DFT results

crystal, case, functional, remark, result
polar orthorhombic (Pca21) Hf0.5Zr0.5O2 with Si on 3.12% of the cation sites and uncompensated vacancies on 1.56% of the O sites, "stress-free, one quasi-random Zr16Hf15SiO63 cell", r2SCAN+rVV10, -, mean Born charge of silicon 2.73 e; mean Born charge of hafnium 5.27 e; mean Born charge of zirconium 5.33 e; mean Born charge of oxygen -2.65 e
third transition state in the aqueous cleavage of the Si-Si bond of SiH3-SiH3 (a cluster model of silicon) by OH⁻, "3 further explicit waters, etchant at 1 mol/L, associative path; at this point: H transfer", ωB97M-V/SMD//B3LYP-D4, -, IAO charge on the central Si atom 1.01 e; IAO partial charge of the leaving silicon atom -0.09 e
"HfSi(210) surface reaction SiH2* → SiH* + H* (Si-terminated slab, cell edges b < c < a)", -, optB88-vdW//rev-vdW-DF2, the same calculation in rev-vdW-DF2 missed its lab check, "forward barrier E_a,fwd, referenced to the adsorbed reactant 0.60 eV"
polar orthorhombic (Pca21) HfO2 with Ti on 6.25% of the cation sites, "(001) film at -2% biaxial strain, one quasi-random Hf30Ti2O64 cell, uniform polarization reversal through the tetragonal structure", r2SCAN+rVV10, -, mean anion–cation relative displacement 0.606 angstrom; average effective charge carried by an anion during switching -2.03 e